Calculated properties

[ωB97M-V/SMD//B3LYP-D4] intermediate species in Ga–N bond rupture via HF attack on Ga(NH₂)₂(NH₃)-NHGa(NH₂)₂(NH₃) (a molecular model of GaN) in aqueous medium, 3 further explicit waters, etchant at 1 mol/L, a path on which the metal first binds the new group; at this point: with the bond whole and a new group other than water on the metal: Wiberg index of the scissile Ga–N bond to the leaving group = 0.47, IAO net charge q(Ga) of the central atom = 1.21 e, IAO charge q(N) of the leaving atom = -0.92 e